Computed values

Q: What does vdW-DF-cx give for Vac_{Se}^{×} (site 2 of 2) in In3GaSe2S2 (P3m1) (under +1.5% of biaxial strain in the (0001) plane, 32-atom cell, from the pure elements) (remark: doubtful: it includes the strain energy of another functional's geometry)?
A: The defect formation enthalpy ΔH_f is 2.1 eV.

Q: What does PET-OMat-S (machine-learned potential) give for H_{i}^{×} in Cs2MnTe2 (C2/c) (30-atom cell, from the pure elements)?
A: The defect formation enthalpy ΔH_f is 0.7 eV.

Q: What does r²SCAN give for Vac_{Cu}^{×} (next to 4 As and 6 Cu) in SrCu4As2 (R-3m) (28-atom cell, from the pure elements)?
A: The defect formation enthalpy ΔH_f is 0.0 eV.

Q: What does optB88-vdW give for a neutral Au vacancy in SrAu2O4 (I41/a) (28-atom cell, from the pure elements) (remark: doubtful: it includes the strain energy of another functional's geometry)?
A: The defect formation enthalpy ΔH_f is 4.3 eV.

Q: What does LDA give for a neutral La interstitial in La2O3 (C2/m) (under -2.4% of biaxial strain in the (10-10) plane, 30-atom cell, O-rich)?
A: The defect formation enthalpy ΔH_f is 14.1 eV.

Q: What does GGA-PBE give for La_{Al}^{×} in La2CrAlO6 (R-3) (40-atom cell, from the pure elements)?
A: The defect formation enthalpy ΔH_f is 4.1 eV.

Task: estimate the PET-OMat-S (machine-learned potential) result for a neutral Mg vacancy (site 2 of 4) in CdMg4S5 (Cm) (30-atom cell, from the pure elements).
Answer: defect formation enthalpy ΔH_f 5.7 eV

Q: What does SevenNet-l3i5 (machine-learned potential) give for Vac_{As}^{×} in ZnSnAsSb (R3m) (28-atom cell, from the pure elements)?
A: The defect formation enthalpy ΔH_f is 1.0 eV.

Task: estimate the r²SCAN result for Va_{Se}^{×} (next to 3 W) in WVSe4 (P-6m2) (24-atom cell, from the pure elements) (remark: doubtful: it includes the strain energy of another functional's geometry).
Answer: defect formation enthalpy ΔH_f 3.0 eV

Task: estimate the GGA-PBE result for S_{Tl}^{×} in erniggliite (Tl2As2SnS6) (33-atom cell, from the pure elements).
Answer: defect formation enthalpy ΔH_f 1.9 eV

Task: estimate the GGA-PBEsol result for Vac_{Ga}^{×} (site 1 of 4) in InGa2As3 (P3m1) (36-atom cell, from the pure elements) (remark: doubtful: it includes the strain energy of another functional's geometry).
Answer: defect formation enthalpy ΔH_f 3.3 eV

Q: What does SevenNet-l3i5 (machine-learned potential) give for Co_{i}^{×} in fluorite-type cobalt disilicide (24-atom cell, Co-rich)?
A: The defect formation enthalpy ΔH_f is -0.2 eV.

Q: What does GGA-PBE give for Zn_{Mg}^{×} (site 2 of 3) in ordered Mg0.375Zn0.625O (Imm2) (32-atom cell, from the pure elements)?
A: The defect formation enthalpy ΔH_f is 2.5 eV.

Q: What does MACE-MPA-0 (machine-learned potential) give for Te_{Hg}^{×} (next to 3 Se and 1 Te) in Cd2Hg2SeTe3 (R3m) (32-atom cell, from the pure elements)?
A: The defect formation enthalpy ΔH_f is 1.1 eV.

Task: estimate the PBE+D3(BJ) result for Zn_{i}^{×} in MgHg2Zn3S6 (Cm) (24-atom cell, from the pure elements) (remark: doubtful: it includes the strain energy of another functional's geometry).
Answer: defect formation enthalpy ΔH_f 1.0 eV

Task: estimate the LDA result for a neutral N vacancy (site 1 of 2) in In5AlN2Sb4 (Pm) (24-atom cell, from the pure elements) (remark: doubtful: it includes the strain energy of another functional's geometry).
Answer: defect formation enthalpy ΔH_f 0.3 eV

Q: What does GGA-PBE give for a neutral Nb vacancy in NbCo2 (Fd-3m) (24-atom cell, Co-rich) (remark: doubtful: it includes the strain energy of another functional's geometry)?
A: The defect formation enthalpy ΔH_f is 1.6 eV.

Q: What does SCAN give for Vac_{Fe}^{×} in Sc2BiFeO6 (R3) (40-atom cell, from the pure elements) (remark: doubtful: it includes the strain energy of another functional's geometry)?
A: The defect formation enthalpy ΔH_f is 5.8 eV.

Q: What does r²SCAN give for a neutral Ga-on-Al antisite (site 3 of 3) in GaAl5As6 (C2/m) (36-atom cell, from the pure elements) (remark: doubtful: it includes the strain energy of another functional's geometry)?
A: The defect formation enthalpy ΔH_f is 0.7 eV.

Task: estimate the LDA result for H_{i}^{×} in thorium oxyselenide (ThOSe) (P4/nmm) (24-atom cell, from the pure elements) (remark: doubtful: it includes the strain energy of another functional's geometry).
Answer: defect formation enthalpy ΔH_f 1.5 eV

Q: What does r²SCAN give for a neutral Ar interstitial in GeSi9 (R3m) (40-atom cell, Ge-rich) (remark: doubtful: the cell, or its vacuum, may be too small for this result)?
A: The defect formation enthalpy ΔH_f is 5.9 eV.

Task: estimate the PW91 result for Vac_{O}^{×} (site 2 of 4) in Ti3MnO8 (P63mc) (24-atom cell, from the pure elements) (remark: doubtful: it includes the strain energy of another functional's geometry).
Answer: defect formation enthalpy ΔH_f 3.2 eV

Task: estimate the GGA-PBE result for a neutral W-on-Se antisite (site 1 of 3) in W2SSe3 (P3m1) (24-atom cell, from the pure elements) (remark: doubtful: it includes the strain energy of another functional's geometry).
Answer: defect formation enthalpy ΔH_f 5.9 eV

Q: What does GGA-PBEsol give for a neutral Al vacancy (next to 7 Al and 5 Cu) in Cu2Al3 (Immm) (35-atom cell, Al-rich)?
A: The defect formation enthalpy ΔH_f is 0.6 eV.